Within PBEsol on rescaled r²SCAN geometries, an unsupported 1.14-nm-thick nanosheet with (001) faces, made of TaP (I41md) (asymmetric slab of 8 atomic layers, Ta-terminated top surface) (remark: functionals differ widely on its moments) is found to have a largest atomic magnetic moment of 0.00 μB.